At the GGA-PBEsol level, NiZrSiH (P3m1) shows a phonon-limited resistivity along the most conductive direction at 300 K of 26.35 μΩ cm, a resistivity anisotropy ρ_max/ρ_min of 1.51, a resistivity due to phonon scattering at 77 K, calculated with Ziman's formula of 4.78 μΩ cm, a phonon-limited TCR at 300 K of 0.40 % per K, a τ_Drude(300 K) of 6.5 fs and an unscreened plasma energy ħω_p calculated with the PBEsol functional of 4.72 eV.
At the r2SCAN meta-GGA level, L12 NiFe3 (Pm-3m) shows an rms Fermi velocity of 4.89 10⁵ m/s and a squared plasma energy (ħω_p)² of the majority spin channel less that of the minority channel of 28.8 eV².
At the r2SCAN+rVV10 level, Mg2P2Se6 (R-3) shows a density of 4.06 g/cm^3, an E_hull (compound itself excluded from the hull) of -94 meV/atom and a cohesive energy of 3.42 eV per atom.
According to r2SCAN, harmonic, PdAc2BaO5 (P4/mbm) (element: Ba) has a single-axis r.m.s. atomic displacement √⟨u²⟩ of Ba at T = 298 K (r2SCAN meta-GGA) of 0.133 Å.
At the r2SCAN meta-GGA level, KPH2 (Imm2) shows a calculated smallest direct gap of 2.63 eV.
According to r2SCAN meta-GGA, Cs2Te (Pnma) has a magnetization M of 0.00 μB/atom.
At the r2SCAN meta-GGA level, YBiMoO6 (Pca21) (remark: without LO-TO splitting) shows a highest Γ-point phonon frequency of 910 cm⁻¹.
According to r2SCAN+rVV10, stibioclaudetite (SbAsO3) (P21/c) has a calculated energy gap of 2.78 eV.